Computed values

- bixbyite In2O3 [Ia-3], N on O's site next to Ti on In's site, charge +3, spin 1/2, on the In site with 6 O at a mean 2.19 Å, about C1 symmetry: hybrid DFT (HSE06) total spin-up minus spin-down population of the In atoms 0.03 electrons, total spin-up minus spin-down population of the N atoms 0.65 electrons, total spin-up minus spin-down population of the O atoms 0.35 electrons, total spin-up minus spin-down population of the Ti atoms -0.02 electrons